Rb2AgAs (Cmcm), start: r²SCAN; derived from G0W0 from r2SCAN; calculated abs(Eg(G0W0) − 2.3 eV): 0.14 eV
Ca3AsP (R-3), start: r²SCAN; derived from G0W0 from r2SCAN; calculated abs(Eg(G0W0) − 2.3 eV): 0.09 eV